First-principles data

Cu-Co-Al compound CuCoAl$_{2}$ (I4/mmm); MS2; average DOS within approximately ±0.2 eV of the Fermi level: 0.477 states/eV per atom
platinum nickel silicide PtNiSi (F$\bar{4}$3m); rSCAN; average DOS within approximately ±0.2 eV of the Fermi level: 0.572 states/eV per atom; average v$_{F}$: 7.110 10⁵ m/s
MgCu2-type BaPd$_{2}$, +0.8% (001) biaxial strain; LDA (remark: doubtful); average DOS within approximately ±0.2 eV of the Fermi level: 0.234 states/eV per atom
barium lanthanum niobium oxide Ba$_{2}$LaNbO$_{6}$ (P4/mmm), at 7.5 GPa; r2SCAN; average DOS within approximately ±0.2 eV of the Fermi level: 0.182 states/eV per atom
RbMoRuAs2 (I-4m2), +0.8% uniaxial strain along [110]; AM05; average DOS within approximately ±0.2 eV of the Fermi level: 0.615 states/eV per atom
SiC (P$\bar{6}$m2); PBEsol; average DOS within approximately ±0.2 eV of the Fermi level: 0.284 states/eV per atom; average v$_{F}$: 10.84 10⁵ m/s; ΔE (vs. R3m phase): 1234 meV per atom
AlInCO (R3m), at 20 GPa; r2SCAN; average DOS within approximately ±0.2 eV of the Fermi level: 0.167 states/eV per atom
WAsBr (P$\bar{6}$m2), at 4 GPa; rev-vdW-DF2; average DOS within approximately ±0.2 eV of the Fermi level: 0.731 states/eV per atom
NiAs-type MoN (P6$_{3}$/mmc), applied [1$\bar{1}$00]–[11$\bar{2}$0] shear of +6.75%; PW91; average DOS within approximately ±0.2 eV of the Fermi level: 0.516 states/eV per atom; average v$_{F}$: 6.495 10⁵ m/s; energy relative to the unstrained structure: 28.07 meV per atom; shearing stress (τ): 12.65 GPa
CuSnO2, sheet; PBEsol (remark: doubtful); average DOS within approximately ±0.2 eV of the Fermi level: 0.239 states/eV per atom
Zr-Au-In compound Zr$_{2}$Au$_{2}$In (P4/mbm); LDA; average DOS within approximately ±0.2 eV of the Fermi level: 0.606 states/eV per atom
manganese nickel phosphide Mn$_{3}$NiP (P4/mmm); r2SCAN (remark: not the ground state); average DOS within approximately ±0.2 eV of the Fermi level: 0.514 states/eV per atom; electron spin polarization in an energy window around E$_{F}$: -34.37 %; largest single-site spin moment (m$_{max}$): 3.910 μ_B
Sr-Ca-Re-Bi compound SrCaRe$_{2}$Bi$_{4}$ (P4mm), in the SrCaMn$_{2}$Bi$_{4}$ lattice; PBE (remark: doubtful); average DOS within approximately ±0.2 eV of the Fermi level: 0.837 states/eV per atom
osmium iridium selenide OsIrSe$_{4}$ (P2/m), at 2 GPa; LDA; average DOS within approximately ±0.2 eV of the Fermi level: 0.871 states/eV per atom
titanium tungsten oxide TiWO$_{4}$ (Cmmm); PBE; average DOS within approximately ±0.2 eV of the Fermi level: 0.624 states/eV per atom
CdSbSnCl (Pmmn); RPBE; average DOS within approximately ±0.2 eV of the Fermi level: 0.242 states/eV per atom